Simulation summary

monoclinic Ba₂MnP₂O₈ [#12], biaxially strained by -1.6% in the (001) plane
functional: CHGNet 0.3.0 (machine-learned potential)
strain-induced change in total energy: 3.160 meV per atom
average in-plane stress (tensile positive): -1.872 GPa

hexagonal Ni₃Co [#194], biaxially strained by +1.2% in the (0001) plane
functional: PET-OMat-S (machine-learned potential)
strain-induced change in total energy: 3.746 meV per atom
average in-plane stress (tensile positive): 4.481 GPa

Ga6AlN3As4 [Imm2]
functional: DFT-r2SCAN
E_f: -0.29 eV per atom

Sn2Pb2SSe3 [P3m1], at 1.5 GPa
functional: DFT-r2SCAN
relative volume variation: -4.404 %